Ti2FeCoSi [#129]
functional: r2SCAN
net moment: 0.06 μB per atom

CdMoTe2 [C2/m]
functional: r²SCAN+rVV10
density: 6.35 g/cm³
energy above competing phases: 48 meV/atom
cohesive energy: 3.42 eV/atom
states at Fermi level: 0.19 per eV per atom

Cs6CaSn8 [Pa-3]
functional: HSEsol
energy of formation: -0.34 eV per atom

ZnHfWO6 [#113]
functional: r²SCANh
calculated band gap: 3.94 eV

MnFe3F10 [#12]
functional: r²SCAN+U
shear modulus: 34 GPa
Young's modulus: 88 GPa

iron(III) fluoride [#51]
functional: HSE06
largest atomic moment: 4.13 μB
magnetisation: 0.00 T
lead of parallel spins over the best other order: -120 meV per magnetic atom
expt.: FeF3 (R-3c): saturation magnetisation 0.004 T (300 K, weak net moment of antiferromagnet); FeF3 (pyrochlore, Fd-3m): ordered moment 3.32 μB (for Fe, neutron diffraction)

(0001)-oriented Ca3Ni5 surface [#194]
functional: r2SCAN
work function: 3.17 eV

Y2AgNiO5 [Pna21]
functional: r²SCAN+U
net moment: 0.00 μB per atom